With GAM, we obtain for Br substituting for O (site 1 of 5) in CaGe2O5 in P-1 (1 in 20) (remark: doubtful: it includes the strain energy of another functional's geometry) a substitutional energy of 4.76 eV.
With PET-MAD-S 1.6 (machine-learned potential), we obtain for Bi incorporated on the Ta sublattice (Bi_Ta) in rock salt TaC in Fm-3m (1/27 substitution) a substitutional energy of 7.00 eV.
With DFT-HSE06, we obtain for In incorporated on the Ti sublattice (In_Ti) (site 3 of 3) in lead titanium oxide PbTi3O7 in P21/m (1/12 substitution) (remark: doubtful: it includes the strain energy of another functional's geometry) a substitutional energy of 7.11 eV.
With DFT-PBEsol, we obtain for Ge incorporated on the Si sublattice (Ge_Si) (site 1 of 2) in MoSi7C8 in I-4m2 (1/14 substitution) a substitutional energy of 1.23 eV.
Calculations on Au substituting for Pd (next to 8 Pd and 4 Ta) in TaPd7 in C2/m (1 in 28) with r²SCAN+D3(BJ)-ATM+SOC (remark: doubtful: it includes the strain energy of another functional's geometry) yield a substitutional energy of 0.56 eV.
With AM05, we obtain for Ni incorporated on the Rh sublattice (Ni_Rh) in RuRhAl2 intermetallic in Fm-3m (1/8 substitution) (remark: doubtful: it includes the strain energy of another functional's geometry) a substitutional energy of 0.65 eV.
Calculations on Nb substituting for Al in NiAs-type AlAs in P63/mmc (1 in 36) with DFT-r2SCAN (remark: doubtful) yield a substitutional energy of -0.13 eV.
Calculations on N incorporated on the O sublattice (N_O) (site 3 of 3) in scandium oxide Sc6O5 in C2/m (1/15 substitution) with r²SCAN+D3(BJ)-ATM (remark: doubtful: it includes the strain energy of another functional's geometry) yield a substitutional energy of 1.54 eV.
With DFT-HSE06, we obtain for In incorporated on the Ge sublattice (In_Ge) in YGeS in I4/mmm (1/10 substitution) (remark: doubtful: it includes the strain energy of another functional's geometry) a substitutional energy of 0.22 eV.
Calculations on As substituting for P (next to 4 Al) in GaAl5N4P2 in P3m1 (1 in 8) with DFT-r2SCAN yield a substitutional energy of 0.86 eV.
Calculations on Nb substituting for Sc in ScCuGa2 in P4/mmm (1 in 8) with PET-MAD-S 1.6 (machine-learned potential) yield a substitutional energy of 0.24 eV.
With OFR2, we obtain for Te incorporated on the As sublattice (Te_As) (site 1 of 2) in B5N3As2 in Cm (1/6 substitution) (remark: doubtful: it includes the strain energy of another functional's geometry) a substitutional energy of 4.14 eV.
Calculations on Al incorporated on the Zn sublattice (Al_Zn) (site 2 of 4) in cadmium mercury zinc sulfide CdHg3Zn4S8 in P3m1 (1/12 substitution) with DFT-PBEsol yield a substitutional energy of 0.32 eV.
Calculations on N substituting for C (next to 3 Ta and 3 V) in TaVCrC2 in R3m (1 in 14) with MS0 (remark: doubtful: it includes the strain energy of another functional's geometry) yield a substitutional energy of -0.88 eV.
Calculations on Cd incorporated on the Mn sublattice (Cd_Mn) in VCr2Mn intermetallic in I4/mmm (1/8 substitution) with optB86b-vdW (remark: doubtful: it includes the strain energy of another functional's geometry) yield a substitutional energy of 3.11 eV.
Calculations on Hg incorporated on the Al sublattice (Hg_Al) in strontium aluminum germanide Sr3Al2Ge4 in C2/m (1/6 substitution) with optB88-vdW (remark: doubtful: it includes the strain energy of another functional's geometry) yield a substitutional energy of 0.68 eV.